DFT results

| Compound | Symmetry | Case | Theory | Result |
|---|---|---|---|---|
| Sc2Zn3In3 intermetallic | Pmmm, No. 47 | - | PBEsol | electronic density of states near the Fermi level (within about 0.4 eV) 0.471 states/eV per atom; Voigt–Reuss–Hill shear modulus 47.32 GPa; Young's modulus E in the Hill approximation 118.3 GPa; Poisson's ratio (Hill) 0.250 |
| CoAg intermetallic | P-3m1, No. 164 | Fe substituting for Co (3-fold site), 25% Fe | r2SCAN | electronic density of states near the Fermi level (within about 0.4 eV) 0.598 states/eV per atom; electron spin polarization in an energy window around EF -55.70 %; total spin magnetic moment of the cell 8.707 Bohr magnetons; max. atomic spin moment ms 3.070 Bohr magnetons |
| Yb3Cu4Si4 | C2/m | neutral Yb-on-Cu antisite, 33-atom cell | HSE06 | electronic density of states near the Fermi level (within about 0.4 eV) 0.445 states/eV per atom |
| Mn3FeNi12 intermetallic | Cmmm, No. 65 | - | PBEsol | electronic density of states near the Fermi level (within about 0.4 eV) 0.987 states/eV per atom; electron spin polarization in an energy window around EF 4.69 %; max. atomic spin moment ms 3.130 Bohr magnetons |